Calculated properties

Crystal, Space group, Functional, Result
tetragonal HfZrRhZn, "P4mm, #99", r2SCAN, n(Hf 5d) per atom summed over filled states 3.2; normalized first moment of the occupied Hf 5d projected density of states about E_F -2.65 eV; n(Zr 4d) per atom summed over filled states 3.2; normalized first moment of the occupied Zr 4d projected density of states about E_F -2.20 eV; n(Rh 4d) per atom summed over filled states 8.3; normalized first moment of the occupied Rh 4d projected density of states about E_F -3.23 eV
TiFe6Ga6, Immm, r2SCAN, n(Ga 4p) per atom summed over filled states 2.4; normalized first moment of the occupied Ga 4p projected density of states about E_F -3.64 eV
Hf3Pd2Cu2As4, Pm, r2SCAN, n(Hf 5d) per atom summed over filled states 3.1; normalized first moment of the occupied Hf 5d projected density of states about E_F -3.32 eV; n(Pd 4d) per atom summed over filled states 9.2; normalized first moment of the occupied Pd 4d projected density of states about E_F -3.86 eV; n(Cu 3d) per atom summed over filled states 9.7; normalized first moment of the occupied Cu 3d projected density of states about E_F -3.91 eV
cubic CaY₃Co, "Pm3̄m, #221", r2SCAN, n(Y 4d) per atom summed over filled states 2.1; normalized first moment of the occupied Y 4d projected density of states about E_F -1.48 eV; n(Co 3d) per atom summed over filled states 8.0; normalized first moment of the occupied Co 3d projected density of states about E_F -1.96 eV